Task: estimate the r2SCAN+D3(BJ) result for Sb4AsPS4 in Cm.
Answer: mean interatomic distance between arsenic and its 3 nearest neighbouring atoms 2.562 Å and mean interatomic distance between phosphorus and its 3 nearest neighbouring atoms 2.511 Å

Q: What does rVV10 give for V2CAsP in P2/m?
A: The mean interatomic distance between arsenic and its 3 nearest neighbouring atoms is 2.564 Å and the mean interatomic distance between phosphorus and its 3 nearest neighbouring atoms is 2.427 Å.